First-principles data

WC gives CrRh4 (I4/m, no. 87) (ε_[100] = -0.5%, uniaxial) a magnetic moment per atom of 0.3 μB per atom.

BEEF-vdW gives SnSi3Ge3C (Cm, no. 8) a formation energy from the elements of 0.3 eV per atom.

HSE06 predicts that SrGeF6 (Fm-3m, no. 225) has a formation energy from the elements of -3.2 eV per atom.

r2SCAN gives Cu2HgSiSe2S2 (Fmm2, no. 42) a crystallographic density D_x of 5.756 g/cm³, a mean distance to the closest neighbouring atom of 2.282 Å, a length of lattice vector a of 7.919 Å, a lattice constant b of 7.961 Å, a c of 10.58 Å and an avg. distance from S to its 4 NNs of 2.346 Å.

PBEsol gives Sn6S3Te2Se (Cm, no. 8) a formation energy from the elements of -0.4 eV per atom.

r2SCAN predicts that La3Ge (Pm-3m, no. 221) (constrained to the La3Sn lattice) (remark: doubtful) has an average electron speed at the Fermi level of 3.499 10⁵ m/s.

r2SCAN gives TiHfSi2 (Pmc21) a crystallographic density D_x of 7.366 g/cm³, a mean distance to the closest neighbouring atom of 2.525 Å, a length of lattice vector a of 3.704 Å, a lattice constant b of 5.122 Å, a c of 6.715 Å and a ⟨d_NN⟩ (Hf site, 7-fold coordination) of 2.695 Å.

PBEsol gives Mg2AgGaS4 (I-42m, no. 121) a CBM effective mass of 0.21 m0.

HSE06 predicts that Cs2PoBrCl5 (I4mm) has a calculated energy gap of 3.9 eV.

r2SCAN gives anti-K2NiF4-type Ca4Bi2O an average volume per atom of 27 Å3/atom.

PBEsol predicts that Lu2TeS (R3m, no. 160) (constrained to the Sc2TeS lattice) (remark: without LO-TO splitting) has a highest phonon wavenumber at q = 0 (without LO–TO splitting) of 362 cm⁻¹.

HSE06 gives YAgO2 (P63/mmc) (at 4 GPa) a calculated energy gap of 3.9 eV.